DFT (PBEsol) gives Ti9Nb (P-6m2) a V/N of 16.8 Å³ per atom.
MACE-MPA-0 (machine-learned potential) predicts that scandium tantalum niobium oxide (Sc2TaNbO8) (No. 30) has a ΔEf of -3.21 eV atom⁻¹.
DFT (PBEsol) predicts that the Ag-Cu-Al compound Ag2CuAl (No. 119) has a ΔEf of -0.08 eV atom⁻¹.
r2SCAN meta-GGA gives K4Ni2O5 (P21/c) a magnetic moment per atom of 0.00 μB per atom.